Calculated properties

compound & symmetry & system & method & remark & result & measured \\
\hline
InBAsSb & P3m1 & - & PW91 & - & lowest optical phonon frequency at Γ (imaginary shown as negative) 44.96 cm⁻¹ & - \\
β-N$_{4}$Si$_{3}$ & - & -0.5% isotropic strain within the (0001) plane & HSE06@PBE & - & calculated direct gap E$_{g}$,dir 5.993 eV & unstrained N4Si3 (c (cubic), Fd-3m): band gap 4.8 eV \\
GaInPSb & R3m & -1% isotropic strain within the (0001) plane & PET-OMAD-S (machine-learned potential) & without LO-TO splitting & highest Γ-point phonon frequency 333 cm⁻¹ & - \\
Bi2Te3 & - & sheet & DFT (PBEsol) & - & calculated direct gap E$_{g}$,dir 1.237 eV & - \\
MoW & Cmme & -0.8% isotropic strain within the (001) plane & DFT (PBEsol) & - & longest W bond length in the first coordination shell 2.740 Å; ε$_{zz}$ (z normal to the (001) plane) 0.729 % & - \\
AlFeLa$_{2}$O$_{6}$ & Fm$\bar{3}$m & - & SevenNet-0 (machine-learned potential) & - & mean atomic volume 11.7 Å³ per atom & - \\
GaInO$_{5}$Sn & P2/m & ε$_{biax}$ = -4.5% in the (001) plane, all other strains zero & PET-MAD-S 1.6 (machine-learned potential) & - & strain energy E$_{s}$ 67.48 meV/atom; ⟨σ$_{∥}$⟩ (tension positive) -20.32 GPa & - \\
Fe$_{5}$Li$_{5}$O$_{12}$V$_{2}$ & C2 & - & r2SCAN meta-GGA & - & largest local spin magnetic moment μ$_{spin}$ 4.080 μ_B & - \\
Y2CuGa8 & P4/mmm & -0.5% uniaxial strain along [100] & DFT (PBE) & - & mean atomic volume 18.9 Å³ per atom & - \\
Ga3AlIn2N6 & P31m & - & DFT (PBEsol) & - & single-crystal elastic constant C13 95.94 GPa; single-crystal elastic constant C33 323.1 GPa; single-crystal elastic constant C44 73.65 GPa; ν$_{H}$ 0.284; Vickers hardness predicted by an empirical model 12.89 GPa; speed of sound (longitudinal, polycrystalline) 6.809 km s⁻¹ & - \\
GaLu$_{2}$Pt$_{8}$Sb & R3m & - & SCAN & doubtful: the average over energy may be far from the value at the Fermi level itself, and can even change the other way & N(E) within ~0.4 eV of E$_{F}$ 0.382 states/eV per atom & - \\
Nb2AsP & Cc & +0.8% biaxial strain in the (001) plane & MACE-MPA-0 (machine-learned potential) & - & mean atomic volume 16.6 Å³ per atom & - \\